Simulation summary

Compound  Symmetry  System  Method  Remark  net spin moment [Bohr magnetons per atom]
Fe2YC6  No. 191  constrained to the YFe2O6 lattice  DFT (PBEsol)  -  0.4
UNa2F6  No. 150  -  GAM  -  0.2
MoZr3Se6  No. 148  -  HSE06 hybrid DFT  -  0.2
Pt5Fe3Mn2  No. 123  constrained to the Mn2Fe3Ni5 lattice  r2SCAN meta-GGA  doubtful: it relaxed to a cell whose proportions differ from the given one's by over 8%  1.8
InNi3  No. 221  +1.5% shear, axes [001] and [110]  optB86b-vdW  -  0.2
RhC4N2H4Br2  No. 65  -  HISS  -  0.1
CrBrI2  No. 40  -  optPBE-vdW  not the ground state  0.8
PtCoMn2  No. 123  -  r2SCAN meta-GGA  -  2.3